Calculated properties

compound, symmetry, case, theory, result
(010) Ba1 Bi3 Pt1 surface, "Pmn2_1, #31", 13.1 Å thick layer, r²SCAN+D3(BJ), surface energy σ 0.45 J/m2
Ca2 I6 Mn1, "P-31m, #162", -, HSE06, magnetic moment per atom 0.56 μ_B/atom